First-principles data

| crystal | symmetry | functional | bulk elastic modulus [GPa] |
|---|---|---|---|
| GeAsSe | P-3m1 | r2SCAN+D4 | 29 |
| Ti4CO4 | #12 | r²SCAN | 170 |